Computed values

crystal	space group	case	theory	remark	result
Fe4Co6NiPd5	P-1	-	EAM (force field)	-	Θ_D (elastic) 316.7 K
Rb2Cu2Mn2TeS3	C2, monoclinic	-	HSE06 hybrid DFT	not the ground state	maximum local spin moment 4.418 μ_B; energy of mixing ΔE_mix (reference states: RbCuMnTe2 and RbCuMnS2, both in space group I-4m2) 18.04 meV atom⁻¹
Zn3Ga2Ge3N8	Cmm2, orthorhombic	bismuth dopant on a germanium site (site 2 of 2), substitution level 1/6	HSE06 hybrid DFT	-	substitutional energy 4.6 eV
TiNi2Cu	Pmmn, orthorhombic	-	optPBE-vdW	doubtful: it includes the strain energy of another functional's geometry	formation energy -0.3 eV/atom
HfAg3S4	P-43m, cubic	neutral vacancy on the hafnium sublattice, 32-atom simulation cell, with respect to the elemental phases	PET-MAD-S 1.6 (machine-learned potential)	-	formation enthalpy 8.1 eV
ScTiP	P4/nmm, tetragonal	(001) surface, 14.1 Å slab	HSE06 hybrid DFT	-	near-Fermi-level density of states (DOS, window half-width ≈ 0.2 eV) 0.573 states/eV per atom
TaNi8	I4/mmm, tetragonal	gold dopant on a nickel site (next to 11 Ni and 1 Ta), substitution level 1/24	PET-OMat-S (machine-learned potential)	-	substitutional energy 0.4 eV
YAu	-	(100) film, about 11 Å thick, with Co for the outermost Au	HSE06 hybrid DFT	-	computed bandgap 0.0 eV
Ga3AlP4	P3m1, trigonal	neutral vacancy on the gallium sublattice (site 6 of 6), 48-atom simulation cell, with respect to the elemental phases	r²SCAN+D3(BJ)	-	formation enthalpy 5.0 eV
MnFePt6Ni	Fmm2, orthorhombic	-	r2SCAN meta-GGA	-	near-Fermi-level density of states (DOS, window half-width ≈ 0.4 eV) 0.621 states/eV per atom; spin polarization near the Fermi level -7.84 %; maximum local spin moment 3.954 μ_B; energy of mixing ΔE_mix (reference states: Mn2Pt6Ni and Fe2Pt6Ni, both in space group Fmmm) -0.393 meV atom⁻¹
Ba2CoN2	I4/mmm	(001) surface, 12.7 Å film	GGA-PBEsol	-	computed bandgap 0.0 eV
BaCaSr2Zn2Bi4	Cm, monoclinic	-	r2SCAN meta-GGA	-	energy of mixing ΔE_mix (reference states: BaSrZnBi2 and CaSrZnBi2, both in space group Cmc21) 4.176 meV atom⁻¹
TaWSe3Te	Imm2	neutral Se vacancy (site 2 of 3), 24-atom cell	SOGGA11	-	near-Fermi-level density of states (DOS, window half-width ≈ 0.4 eV) 0.439 states/eV per atom
Ag6InSb	Pmm2, orthorhombic	-	HSE06 hybrid DFT	-	near-Fermi-level density of states (DOS, window half-width ≈ 0.4 eV) 0.228 states/eV per atom
Pb3SnS4	P21/m	-	r2SCAN meta-GGA	-	unit-cell edge length a 7.340 angstrom; lattice constant b 4.196 angstrom; unit cell dimension c 13.96 angstrom
Hf2RuSi2	P4/mbm, tetragonal	(100) surface, 12.5 Å slab	TM	-	work function 4.2 eV
delafossite AgInO2	R-3m	Al substituting for Ag, 1 in 16	r2SCAN meta-GGA	doubtful	substitutional energy -1.4 eV
TaGeTe4	Cmc2_1, orthorhombic	-	r²SCAN-L	-	near-Fermi-level density of states (DOS, window half-width ≈ 0.4 eV) 0.394 states/eV per atom
CdSbAsO5	P-1, triclinic	-	HSE06 hybrid DFT	-	photon energy at which the absorption coefficient reaches 10 μm⁻¹ 4.732 eV; reflectance at 589 nm 11.19 %; refractive index at 589 nm 2.006; optical constant k at λ = 589 nm 0.000; refractive index at 193 nm 2.189; optical constant k at λ = 193 nm 0.797
pentavanadium octasulfide	C2/m, monoclinic	molybdenum dopant on a vanadium site (site 2 of 3), substitution level 1/10	r2SCAN meta-GGA	doubtful: the cells may be in different spin or electronic states, so their differences needn't come from the stated change	substitutional energy 0.3 eV
Pt4Ag	I4/m, tetragonal	(100) surface, 9.4 Å slab	GGA-PBEsol	-	work function 5.3 eV
Pt2ZnGa2	P4/mbm, tetragonal	(100) surface, 6.9 Å slab	r2SCAN meta-GGA	-	average nearest-neighbour interatomic distance 2.483 angstrom; vertical distance between the film's topmost and bottommost nuclei 5.931 angstrom; shortest interatomic distance 2.418 angstrom
Cs3RbK2Sb2	P3m1, trigonal	-	r2SCAN meta-GGA	-	unit-cell edge length a 6.234 angstrom; unit cell dimension c 11.89 angstrom
Y2Pt4NiAl3	P-4m2, tetragonal	neutral vacancy on the platinum sublattice (site 3 of 3), 30-atom supercell	r2SCAN meta-GGA	-	average outward breathing displacement of the defect's nearest neighbours -0.284 angstrom; maximum change in position of a host atom 0.658 angstrom
Fe5MnCoNi5	Cm, monoclinic	-	PET-OMat-S (machine-learned potential)	-	volume per atom 11 Å^3/atom
CrW5Os2S8	P1, triclinic	-	r²SCAN+rVV10	doubtful: it includes the strain energy of another functional's geometry	formation energy -0.3 eV/atom
BaPt2Zn4	-	film, in (100) orientation,, roughly 8 angstroms thick, using the ordered phase's crystallographic axes, outermost zinc atoms replaced by magnesium	r2SCAN meta-GGA	-	work function 3.4 eV
TbH2O2Cl	P2_1/m, monoclinic	(010) surface, 5.4 Å slab	GGA-PBEsol	not the ground state	E_surf 0.6 J m⁻²
In4GaTe3Se2	R3m, rhombohedral	-	HSE06 hybrid DFT	-	computed bandgap 0.0 eV
KInP2S7	C2, monoclinic	silicon dopant on a phosphorus site, substitution level 1/6	r2SCAN meta-GGA	-	substitutional energy -0.1 eV
Zr2Zn3Al3	Pmmm	-	r2SCAN meta-GGA	-	near-Fermi-level density of states (DOS, window half-width ≈ 0.4 eV) 0.274 states/eV per atom
In4GaP5	I-4m2, tetragonal	(100) surface, 6.1 Å slab	HSE06 hybrid DFT	-	E_surf 0.8 J m⁻²